Simulation summary

| Compound | Space group | Functional | D_calc [g cm⁻³] | Formation energy ΔE_cp relative to the most competing phases [meV per atom] | Cohesive energy of the solid [eV atom⁻¹] | DOS at the Fermi level [per eV per atom] |
|---|---|---|---|---|---|---|
| orthorhombic Pd4Cu5 | Immm, no. 71 | DFT (r2SCAN) | 10.47 | 30 | 4.08 | 0.37 |
| orthorhombic Ti2VN2 | Immm, no. 71 | DFT (r2SCAN) | 5.43 | 105 | 6.20 | 0.51 |